Calculated properties

EuMg2Sb2 (space group P-3m1), As substituting for Sb, 16.7% As by GGA-PBEsol → density of electronic states g(E) within roughly 0.4 eV on either side of the Fermi level 1.427 states/eV per atom, spin polarization around the Fermi energy 97.04 %, net spin magnetic moment per cell 21 μ_B, highest spin moment of any atom 6.863 μ_B
Ag-Ga compound AgGa7 (space group Fm-3m), neutral H_i, 32-atom simulation cell by optPBE-vdW (remark: doubtful) → density of electronic states g(E) within roughly 0.4 eV on either side of the Fermi level 0.401 states/eV per atom
W-Pt-Ni compound W6PtNi (space group P4/mmm), neutral Ni_Pt, 32-atom simulation cell by HSE12s → density of electronic states g(E) within roughly 0.4 eV on either side of the Fermi level 0.636 states/eV per atom
LaCuO3 (lanthanum copper oxide) (space group R-3c), Mg_La, 12.5% Mg-doped by SCAN+rVV10 (remark: doubtful) → density of electronic states g(E) within roughly 0.4 eV on either side of the Fermi level 0.240 states/eV per atom
Sc-Mn-Pd compound Sc2MnPd9 (space group P4/mmm), neutral Mn_Pd (site 1 of 4), 24-atom simulation cell by r²SCAN → density of electronic states g(E) within roughly 0.4 eV on either side of the Fermi level 0.535 states/eV per atom, spin polarization around the Fermi energy 2.53 %, net spin magnetic moment per cell 14.13 μ_B, highest spin moment of any atom 4.265 μ_B
Si4C3Ge (space group Amm2) by vdW-DF-cx → density of electronic states g(E) within roughly 0.4 eV on either side of the Fermi level 0.108 states/eV per atom
CoNiCu2 (space group P3m1), Pd substituting for Co, 25% Pd by r²SCAN → density of electronic states g(E) within roughly 0.4 eV on either side of the Fermi level 0.719 states/eV per atom, spin polarization around the Fermi energy -51.81 %, net spin magnetic moment per cell 8.035 μ_B, highest spin moment of any atom 2.014 μ_B
CaPt4Si2 (space group P42/mnm) by HSE12 → density of electronic states g(E) within roughly 0.4 eV on either side of the Fermi level 0.277 states/eV per atom
A15 SnTa3, Be_Sn, 25% Be-doped by vdW-DF-cx (remark: doubtful: the average over energy may be far from the value at the Fermi level itself, and can even change the other way) → density of electronic states g(E) within roughly 0.4 eV on either side of the Fermi level 1.023 states/eV per atom
Y2Pd6B (yttrium palladium boride) (space group Fm-3m), neutral V_B, 36-atom simulation cell by r2SCAN-L → density of electronic states g(E) within roughly 0.4 eV on either side of the Fermi level 0.280 states/eV per atom
Ba3AlSn2O9 (barium aluminum tin oxide) (space group P-3m1), neutral Al_i, 30-atom simulation cell by MGGAC → density of electronic states g(E) within roughly 0.4 eV on either side of the Fermi level 0.050 states/eV per atom
Ca-Ir-Sn compound CaIrSn (space group P31m), neutral V_Sn, 27-atom simulation cell by HSE06 → density of electronic states g(E) within roughly 0.4 eV on either side of the Fermi level 0.356 states/eV per atom
Zr2AgSe4 (zirconium silver selenide) (space group I41/amd) by vdW-DF-C09 → density of electronic states g(E) within roughly 0.4 eV on either side of the Fermi level 0.456 states/eV per atom
PdCuBr6 (palladium copper bromide) (space group C2/m) by vdW-DF2 → density of electronic states g(E) within roughly 0.4 eV on either side of the Fermi level 0.556 states/eV per atom
Mg-Pd-Bi compound Mg4PdBi (space group C2/c), neutral Bi_Mg (4-fold site), 24-atom simulation cell by SG4 → density of electronic states g(E) within roughly 0.4 eV on either side of the Fermi level 0.345 states/eV per atom
Hf-Ir-Al compound Hf2IrAl3 (space group P63/mmc), neutral V_Al, 36-atom simulation cell by r²SCAN → density of electronic states g(E) within roughly 0.4 eV on either side of the Fermi level 0.740 states/eV per atom